Simulation summary

PET-OMat-S (machine-learned potential) predicts that Cs₃Au₃P₂ in R3̄m has a lowest optical phonon at the zone centre (negative if imaginary) of 28.91 cm⁻¹.

rVV10 predicts that BCl3 in P63/m (at 1 GPa) has a lowest optical phonon at the zone centre (negative if imaginary) of 54.52 cm⁻¹.

r²SCAN gives Ag2GaAlSe4 in I-4 a lowest optical phonon at the zone centre (negative if imaginary) of 26.36 cm⁻¹, a mean lattice thermal conductivity at 300 K of 0.911 W/(m K), a lattice thermal conductivity across the c axis at 300 K of 0.972 W/(m K), a lattice thermal conductivity along the c axis at 300 K of 0.789 W/(m K) and a mean lattice thermal conductivity at 300 K with a single isotope of each element of 0.914 W/(m K).

HSE12s gives rutile VO2 in P42/mnm a lowest optical phonon at the zone centre (negative if imaginary) of -124.5 cm⁻¹.

GGA-PBEsol predicts that SrEuCu2As2 in P-3m1 has a lowest optical phonon at the zone centre (negative if imaginary) of 85.57 cm⁻¹.

GFN1-xTB (tight binding) gives Si₅Ge₃ in P1 a lowest optical phonon at the zone centre (negative if imaginary) of 96.61 cm⁻¹.

r²SCAN gives Au₃VSe₄ in P4̄3m (+0.75% biaxial strain in the (110) plane) a lowest optical phonon at the zone centre (negative if imaginary) of 25.22 cm⁻¹.

r²SCAN predicts that HgZnSe₂ in Cm (at 2 GPa) has a lowest optical phonon at the zone centre (negative if imaginary) of 15.05 cm⁻¹.

GGA-PBEsol gives Al₂GeS in I4̄2d a lowest optical phonon at the zone centre (negative if imaginary) of 87.60 cm⁻¹, a mean lattice thermal conductivity at 300 K of 14.97 W/(m K), a lattice thermal conductivity across the c axis at 300 K of 15.01 W/(m K), a lattice thermal conductivity along the c axis at 300 K of 14.88 W/(m K) and a mean lattice thermal conductivity at 300 K with a single isotope of each element of 15.51 W/(m K).

GGA-PBEsol predicts that magnesium dibromide in I4̄2d has a lowest optical phonon at the zone centre (negative if imaginary) of 37.77 cm⁻¹, a mean electronic relative permittivity of 2.863, a long-wavelength refractive index (mean over directions) of 1.692 and a birefringence (extraordinary less ordinary index) of 0.014.

HSE predicts that PtTe in P6₃/mmc has a lowest optical phonon at the zone centre (negative if imaginary) of 36.31 cm⁻¹.

rigid-ion Morse (force field) predicts that Sr2SiO4 in I4/mmm has a lowest optical phonon at the zone centre (negative if imaginary) of 130.2 cm⁻¹.

MACE-MPA-0 (machine-learned potential) predicts that WV₄C₅ in P6̄m2 has a lowest optical phonon at the zone centre (negative if imaginary) of 82.18 cm⁻¹.

GGA-PBEsol predicts that MgCu₂GeSe₄ in I4̄2m (+1.5% uniaxial strain along [001]) has a lowest optical phonon at the zone centre (negative if imaginary) of 53.79 cm⁻¹.

GGA-PBEsol gives Pb₄Zn₂Se₃Te₃ in Cm (on the lattice of Pb4Cd2Se3Te3) a lowest optical phonon at the zone centre (negative if imaginary) of -26.11 cm⁻¹.

GGA-PBEsol predicts that ZrV₄W in F4̄3m has a lowest optical phonon at the zone centre (negative if imaginary) of 148.5 cm⁻¹, an electron-phonon coupling constant λ of 1.172 and an electrons' mean free path at 300 K of 1.737 nm.

rigid-ion Morse (force field) predicts that Ba₄SiGeO₈ in Pmn2₁ (at 8 GPa) has a lowest optical phonon at the zone centre (negative if imaginary) of -68.44 cm⁻¹.

SevenNet-0 (machine-learned potential) gives nickel monogermanide in P2₁3 a lowest optical phonon at the zone centre (negative if imaginary) of 65.81 cm⁻¹.

HSE gives Na₂Zn₂GeSn in P6̄m2 a lowest optical phonon at the zone centre (negative if imaginary) of 30.60 cm⁻¹.

MEAM (force field) predicts that V₅Ni in Cmmm (at 4.5 GPa) has a lowest optical phonon at the zone centre (negative if imaginary) of 123.6 cm⁻¹.

PET-MAD-S 1.6+D3(BJ) (machine-learned potential) gives InGaSe₂ in P3m1 (at 0.5 GPa) a lowest optical phonon at the zone centre (negative if imaginary) of 21.11 cm⁻¹.

HSE predicts that RbNaPtF₆ in P312 has a lowest optical phonon at the zone centre (negative if imaginary) of 54.50 cm⁻¹.

MACE-MPA-0 (machine-learned potential) predicts that Sr2Au3Ge in R-3m (-1.5% biaxial strain in the (0001) plane) has a lowest optical phonon at the zone centre (negative if imaginary) of 24.71 cm⁻¹.

HSE predicts that Au5Ge in C2/m (remark: doubtful: it relaxed to a cell whose proportions differ from the given one's by over 8%) has a lowest optical phonon at the zone centre (negative if imaginary) of 27.04 cm⁻¹.

HSE gives Ga₃B₄P₇ in I4̄m2 a lowest optical phonon at the zone centre (negative if imaginary) of 86.14 cm⁻¹.

WC gives NaAlS₂ in P3̄m1 a lowest optical phonon at the zone centre (negative if imaginary) of 147.4 cm⁻¹.

LDA predicts that PtN2O2 in R-3m (at 2 GPa) has a lowest optical phonon at the zone centre (negative if imaginary) of 87.54 cm⁻¹.

r²SCAN gives Sr₂BiF₂ in I4/mmm a lowest optical phonon at the zone centre (negative if imaginary) of 71.26 cm⁻¹.

LDA predicts that TiTeHI in R3m has a lowest optical phonon at the zone centre (negative if imaginary) of 96.72 cm⁻¹.

SevenNet-0 (machine-learned potential) predicts that HfCu₂Al in P6₃/mmc has a lowest optical phonon at the zone centre (negative if imaginary) of 67.38 cm⁻¹.

GGA-PBEsol gives CsHgInCl6 in P312 a lowest optical phonon at the zone centre (negative if imaginary) of 35.63 cm⁻¹, a mean electronic relative permittivity of 2.961, a long-wavelength refractive index (mean over directions) of 1.721 and a birefringence (extraordinary less ordinary index) of -0.151.

GGA-PBEsol predicts that chalcopyrite zinc germanium diarsenide (at 2 GPa) has a lowest optical phonon at the zone centre (negative if imaginary) of 62.85 cm⁻¹.